DFT results

We ran r2SCAN on RuSi2 (space group I4/mmm) and found that its volume is 15 Å³ per atom.